## magnesium tetraphosphide (P21/c)
PBEsol+D3 results
formation energy: -0.3 eV/atom

## Ti3TaNb2W3Al3 (Imm2), +2% biaxial strain in the (001) plane, other dimensions held
PET-OMat-S+D3(BJ) (machine-learned potential) results
energy relative to the unstrained cell: 14.69 meV/atom
mean in-plane stress, positive in tension: 7.032 GPa

## MoGeSi (P4/mmm)
vdW-DF2 results
remark: without LO-TO splitting
highest zone-center phonon frequency: 363 cm-1

## Sc2TiGeO7 (Cm)
DFT-r2SCAN results
mean distance from Ge to its 4 nearest neighbours: 1.758 Å
mean distance from Ti to its 4 nearest neighbours: 1.832 Å